First-principles data

the gas-phase dissociation TiCl3(Me-amd)⁻ → TiCl3⁻ + Me-amd, Me-amd: N,N'-dimethylacetamidinato by ωB97M-V//ωB97X-D3(BJ) (remark: not checked against measurements) => energy change on dissociation at 0 K 3.53 eV
gas-phase dissociation La(OH)(OiPr)2⁻ → La(OiPr)2⁻ + OH by ωB97M-V//ωB97X-D3(BJ) (remark: not checked against measurements) => energy change on dissociation at 0 K 4.85 eV